Calculated properties

Calculations on Mo₆C₅ in C2/m (using the Nb₆C₅ cell parameters) with PBEsol yield an elastic Debye temperature of 455.5 K.

Calculations on Ti₆CoPd in I4/mmm with EAM (force field) yield a volume of 16.8 Å³ per atom.

Calculations on CoNi₁₂Li₃ in P4/mmm with PBEsol yield a magnetic moment of 0.50 μB per atom.

Calculations on La₆AsP₄Bi in C2/m with MACE-MPA-0 (machine-learned potential) yield a volume of 29.4 Å³ per atom.